{"compound": "CsVMo2O8", "space_group": "P-3m1", "method": "r2SCAN+U and HSE06", "remark": "has imaginary modes", "max. polar LO freq. [cm-1]": 966}
{"compound": "Ta2CrB2", "space_group": "P4/mbm", "method": "r2SCAN meta-GGA", "highest phonon energy ħω_max [meV]": 86}
{"compound": "ScInO3", "space_group": "P63/mmc", "system": "holes", "method": "r2SCAN+SOC", "S (900 K, doping 1e+18 cm⁻³) [μV K⁻¹]": 888, "S (900 K, doping 1e+19 cm⁻³) [μV K⁻¹]": 690, "S (900 K, doping 1e+20 cm⁻³) [μV K⁻¹]": 491, "S (900 K, doping 1e+21 cm⁻³) [μV K⁻¹]": 294}
{"compound": "SbB3O6", "space_group": "C2", "method": "r2SCAN meta-GGA", "average phonon frequency of the Sb atoms [cm-1]": 156, "average phonon frequency of the B atoms [cm-1]": 886, "average phonon frequency of the O atoms [cm-1]": 551}
{"compound": "InSbS", "space_group": "C2/m", "method": "r2SCAN+SOC", "remark": "The undoped crystal's own electrons and holes change the coefficient by 10 μV/K or more up to 10¹⁸ per cm³ at 900 K, and the second set's often at heavier doping and lower temperature too. Those values hang on the gap, and on giving electrons and holes the same relaxation time. r2SCAN usually makes a gap too narrow. HSE06 gives these bands a gap of 1.34 eV", "thermoelectric power of the undoped crystal along its lowest-resistivity direction at 600 K [μV K⁻¹]": -164, "thermoelectric power of the undoped crystal along its lowest-resistivity direction at 900 K [μV K⁻¹]": -204, "Seebeck coefficient α without doping (second most conductive axis, T = 600 K) [μV K⁻¹]": -537, "Seebeck coefficient α without doping (second most conductive axis, T = 900 K) [μV K⁻¹]": -243, "undoped Seebeck coefficient along the third-best conducting direction at 600 K [μV K⁻¹]": -829, "undoped Seebeck coefficient along the third-best conducting direction at 900 K [μV K⁻¹]": -563}
{"compound": "Ba2Ta6O15(TeO3)2", "space_group": "C2/m", "method": "r2SCAN meta-GGA", "average LO phonon energy [meV]": 71}
{"compound": "MnCrNbO6", "space_group": "P42nm", "method": "r2SCAN+U and HSE06", "max. polar LO freq. [cm-1]": 801}
{"compound": "CdI2-type HfSe2", "system": "electrons", "method": "PBEsol on HSE06 bands+SOC", "remark": "The power factor isn't converged with the carriers' mesh of wavevectors", "μ_drift (300 K) [cm²/(V s)]": 43, "weighted mobility (T = 300 K) [cm²/(V s)]": 94, "D(300 K) [cm²/s]": 1.1, "τ_m(300 K) [fs]": 13, "acoustic-mode share of the electrical resistance to the nearest 5 per cent": 5, "conductivity mass (300 K) [m_0]": 0.51}